Bi2YLa (R-3m) was studied in r2SCAN+SOC, where its formation energy equals -1.21 eV per atom.

Within r2SCAN meta-GGA, Sr5N2S2 (C2/m) is found to have a formation energy of -1.43 eV per atom.

Sr5Ta4O15 (P-3m1) was studied in DFT (PBEsol), where its formation energy equals -3.13 eV per atom.

Within HSE06 hybrid DFT, CuMo4Nb5 (P4/mmm) (remark: doubtful: it includes the strain energy of another functional's geometry) is found to have a formation energy of -0.06 eV per atom.

Within SevenNet-0 (machine-learned potential), Cr7Mo6 (R-3m) is found to have a formation energy of -0.04 eV per atom.

Sc4ZrRu5 (P4/mmm) was studied in DFT (PBEsol), where its formation energy equals -0.54 eV per atom.

Within MACE-MPA-0 (machine-learned potential), NiNb2 (I4/mcm) is found to have a formation energy of -0.18 eV per atom.

Within MACE-MPA-0+D3(BJ) (machine-learned potential), Rb2TeSe2 (Cmc21) is found to have a formation energy of -0.85 eV per atom.

Within DFT-LDA, Sc2AsPO6 (R3m) is found to have a formation energy of -2.76 eV per atom.

NbZrO4 (C2/m) was studied in DFT (PBEsol), where its formation energy equals -2.97 eV per atom.

Cu2PtAgIr8 (Imm2) was studied in DFT (PBEsol), where its formation energy equals 0.25 eV per atom.

Within r2SCAN meta-GGA, Pb2CN2BrCl (Cm) is found to have a formation energy of -0.59 eV per atom.